| compound | space group | system | method | result |
|---|---|---|---|---|
| (015) SrPd4Si surface | Pnma, #62 | - | r²SCAN | surface energy 1.22 J m⁻² |
| YNi5Zn7 | Imm2, #44 | - | r²SCAN | V/N 13.4 Å³/atom |
| calcium iron hydride (Ca2FeH6) | Fm-3m, #225 | - | r²SCAN | V/N 9.4 Å³/atom |
| half-Heusler ZrPdPb | F-43m, #216 | - | r2SCANh | formation energy per atom -0.71 eV/atom |
| (100) HfGe2O6 surface | C2/c, #15 | - | r²SCAN | surface energy 0.89 J m⁻² |
| InSiTe3 | P-31m, #162 | - | r2SCAN+rVV10 | net magnetization 0.00 μB/atom |
| BaInAlTe4 | I222 | - | DD-r2SCANH with spin-orbit coupling | E_g^dir − E_g (DD-r2SCANH) 0.46 eV |
| magnesium thioaluminate (MgAl2S4) | R-3m, #166 | - | r2SCAN+rVV10 | net magnetization 0.00 μB/atom |
| α-SnO | P4/nmm | - | r2SCAN+rVV10 | G-modulus 30 GPa; Young's modulus of elasticity 74 GPa |
| manganese gallium nitride (Mn3GaN) | Pm-3m, #221 | - | PBEsol+DMFT at 600 K with a fixed double counting, paramagnetic | DMFT bandgap E_g in the PM phase 0.0 eV; largest single-axis instantaneous local moment from dynamical mean-field theory 3.28 μB; long-time local moment from DMFT 2.95 μB |
| Ba4SbAsO | I4mm | - | r²SCAN | net magnetization 0.00 μB/atom |
| (210) Ti2TaSn surface | Fm-3m, #225 | - | r²SCAN | surface energy 2.02 J m⁻² |
| Pb2TeSe | R-3m | (10-17) surface | r2SCAN+rVV10 | surface energy 0.44 J m⁻² |
| cubic perovskite BaNbO3 | Pm-3m | double counting: following, bands: pbesol, kelvin: 600 | PBEsol+DMFT at 600 K with no U on the anions, paramagnetic | DMFT bandgap E_g in the PM phase 0.0 eV; DFT+DMFT mass enhancement factor 1.15; electronic specific heat coefficient γ per formula unit from dynamical mean-field theory 3.3 mJ/(mol K²); largest persistent on-site moment along one axis in the paramagnetic DMFT solution 0.13 μB; largest single-axis instantaneous local moment from dynamical mean-field theory 1.554 μB |
| MoZn3 | Pm-3m, #221 | - | r²SCAN | V/N 14.0 Å³/atom |
| lithium scandium tetrafluoride (LiScF4) | Pbcn, #60 | - | r²SCAN | formation energy per atom -3.90 eV/atom |
| Ir4ZnB3 | Pmmm, #47 | - | r²SCAN | mass density 15.66 g/cc; energy relative to competing phases 4 meV atom⁻¹; cohesive energy E_c 6.37 eV/atom; total density of states (TDOS) at E_F 0.27 per eV per atom |
| (10-10) ScRuSi surface | P-62m, #189 | - | r²SCAN | work function 3.94 eV |
| ordered Hf0.75Zr0.25O2 | P1, #1 | - | G₀W₀@r2SCAN | computed minimum direct gap minus fundamental gap from G0W0, excluding exciton binding 0.29 eV |
| Fe7Ti5O18 | P1, #1 | - | r2SCAN+U | net magnetization 0.67 μB/atom |
| Rb2K5O2Br3 | I4/mmm, #139 | - | r²SCAN | net magnetization 0.00 μB/atom |
| potassium diselenide (K2Se2) | P-62m, #189 | - | HSE | computed E_g^dir 2.21 eV |
| Na3TlF6 | P21/c, #14 | - | r²SCAN | formation energy per atom -2.61 eV/atom |
| Ca3Si4P6 | P21/m | - | DD-r2SCANH | E_g^dir − E_g (DD-r2SCANH) 0.15 eV |
| (110) double perovskite Ba2ScOsO6 surface | - | - | r²SCAN | surface energy 1.53 J m⁻² |
| (20-1) FeTi4S8 surface | C2/m, #12 | - | r²SCAN | surface energy 0.37 J m⁻² |
| KLi2BO3 | Pnma, #62 | - | HSE | computed band gap 5.97 eV |
| CuMnTeO6 | P42nm, #102 | - | r²SCAN | V/N 10.3 Å³/atom |
| (110) Ti3GeO8 surface | C222, #21 | - | r²SCAN | surface energy 1.02 J m⁻² |
| NbFe | R-3m, #166 | - | r²SCAN | mass density 8.37 g/cc; energy relative to competing phases 5 meV atom⁻¹; cohesive energy E_c 5.57 eV/atom; total density of states (TDOS) at E_F 0.76 per eV per atom |
| MoMn2B4 | Immm | (110) surface | r²SCAN | surface energy 2.15 J m⁻² |
| CaZnF4 | Cmc21 | - | HSE | computed band gap 6.88 eV |